First-principles data

| crystal | symmetry | method | remark | bulk modulus K [GPa] |
|---|---|---|---|---|
| Ta2V3Fe | R-3m, #166 | DFT-PBEsol | - | 231 |
| Nb2MoRu4Rh | P4/mmm | MACE-MPA-0 (machine-learned potential) | - | 240 |
| SrLaPd4As4 | Cmmm, #65 | DFT-PBEsol | - | 106 |
| Hf3ZrCN2 | I4mm, #107 | DFT-PBEsol | - | 224 |
| Pb3Bi2Se6 | R-3m, #166 | rVV10 | - | 43 |
| Be2ScWS3O3 | P1, #1 | DFT-PBEsol | - | 108 |
| BeZn2S3 | Imm2 | DFT-PBEsol | - | 85 |
| OsSb4 | C2221, #20 | DFT-PBEsol | - | 96 |
| Hf2IrNi3 | R-3m, #166 | PET-OMat-S (machine-learned potential) | - | 201 |
| Y2ZnIn | Amm2, #38 | DFT-PBEsol | - | 63 |
| BaZrP2 | R-3m, #166 | DFT-HSE06 | - | 76 |
| Hf2TaMoS4Se4 | C2/m, #12 | rVV10 | not the ground state | 33 |
| Sc2VAlN | P4/mmm, #123 | DFT-PBEsol | - | 136 |
| LuSbS | I4/mmm | DFT-PBEsol | - | 82 |
| CaRh2P2 | I4/mmm, #139 | DFT-PBEsol | - | 151 |
| NbMo2Pt | P42/mmc | DFT-PBEsol | - | 266 |
| Pd7Zn | I4/mmm, #139 | DFT-PBEsol | - | 196 |
| Mn2GaC | C2/m | DFT-PBEsol | doubtful: it relaxed to a cell whose proportions differ from the given one's by over 8% | 183 |
| ordered Ga0.75Al0.25Sb0.25P0.75 | Pm, #6 | GFN1-xTB (tight binding) | - | 67 |
| ZrTaGa4Al6 | I-42m | PET-OMat-S (machine-learned potential) | - | 87 |
| Li2PbSe3 | Imm2, #44 | SevenNet-0 (machine-learned potential) | doubtful: it relaxed to a cell whose proportions differ from the given one's by over 8% | 29 |
| NiCuSn | I4/mmm | DFT-PBEsol | - | 139 |
| KLiTlSb | R3m, #160 | AM05 | - | 16 |
| ordered Al0.8Ga0.2N | R-3m, #166 | DFT-PBEsol | - | 257 |